Computed values

With r2SCAN shifted to the HSE06 gap, we obtain for α-Li3BN2 a no(589 nm) of 2.00 and a refractive index along the c axis at 589 nm of 1.88.
Calculations on KNaLaNbO5 (P4/nmm) with r2SCAN shifted to the HSE06 gap yield a no(589 nm) of 1.91 and a refractive index along the c axis at 589 nm of 1.90.